Simulation summary

* *TiNBr3 → *TiNBr2 + *Br on the N/Ti-terminated TiN(100) facet: r2SCAN+rVV10//rev-vdW-DF2 (remark: the same calculation in rev-vdW-DF2 missed its lab check) E_a from the adsorbed reactant 0.52 eV
* Si (silicon), S(Si)–N(Si) complex, charge +1, atom: S with 3 Si at 2.31 Å, part of the defect: r2SCAN ΔSCF (remark: such values missed their lab check, which had only other elements; one k-point can split like atoms by about 0.3 eV) initial-state S 2p binding-energy shift with respect to the S_Si defect with charge 0 0.09 eV